With MACE-MPA-0 (machine-learned potential), we obtain for SrTa$_2$SO$_5$ (Cm, no. 8) (remark: doubtful: the cell and its end members may not have kept one structure) an energy relative to the composition-weighted average of SrTa$_2$O$_6$ and SrTa$_2$S$_6$ in their P-31m forms of 37.56 meV per atom. With r²SCAN, we obtain for SrTa$_2$S$_5$O (Cm, no. 8) (remark: doubtful: the cell and its end members may not have kept one structure) an energy relative to the composition-weighted average of SrTa$_2$O$_6$ and SrTa$_2$S$_6$ in their P-31m forms of -6.887 meV per atom.